Computed values

trigonal Al5GaSb3As3 (P3m1) by PET-OMAD-S (machine-learned potential) => minimum optical phonon frequency ω_min at the Γ point (imaginary modes negative) 33.51 1/cm, mean phonon thermal conductivity κ_ph at a temperature of 300 K 19.78 W/mK, κ_ph(300 K) perpendicular to the c axis 21.94 W/mK, c-axis component of the lattice thermal conductivity tensor at 300 K 15.44 W/mK, mean phonon thermal conductivity κ_ph at 300 K, excluding phonon-isotope scattering 20.01 W/mK
Rh (R-3m) by DFT (LDA) => minimum optical phonon frequency ω_min at the Γ point (imaginary modes negative) 126.5 1/cm
trigonal Sr2CN2F2 (P-3m1), uniaxial [1-100] strain of -1% by SevenNet-l3i5 (machine-learned potential) => minimum optical phonon frequency ω_min at the Γ point (imaginary modes negative) 72.47 1/cm
L12 Rh3Ti by PET-OMat-S (machine-learned potential) => minimum optical phonon frequency ω_min at the Γ point (imaginary modes negative) 161.8 1/cm
tetragonal Ag5ZrSb (P4/mmm) by PET-MAD-S 1.6 (machine-learned potential) => minimum optical phonon frequency ω_min at the Γ point (imaginary modes negative) 47.31 1/cm
rhombohedral ordered Hg0.5Zn0.5Se (R3m) by DFT (r2SCAN) => minimum optical phonon frequency ω_min at the Γ point (imaginary modes negative) 17.32 1/cm
orthorhombic NbTa2AsN2 (Amm2) by DFT-PBEsol => minimum optical phonon frequency ω_min at the Γ point (imaginary modes negative) 155.0 1/cm
hcp Au (P63/mmc), -0.5% uniaxial strain along [11-20] by DFT-PBEsol => minimum optical phonon frequency ω_min at the Γ point (imaginary modes negative) 37.80 1/cm